Simulation summary

When Ba2TaSnO6 (barium tantalum tin oxide) (P4/mmm) (1/1 superlattice) is calculated with DFT-PBEsol, the average volume per atom is 14.4 A^3/atom. When InAlN2 (Pmc21) is calculated with MACE-MPA-0 (machine-learned potential), the average volume per atom is 13.0 A^3/atom. We ran r2SCAN+rVV10 on BaCaNCl (R3m) and found that its average volume per atom is 22.5 A^3/atom. When intermetallic MnFeCo (I4mm) is calculated with DFT-PBE (remark: doubtful: the cells may be in different spin or electronic states, so their differences needn't come from the stated change), the average volume per atom is 10.9 A^3/atom.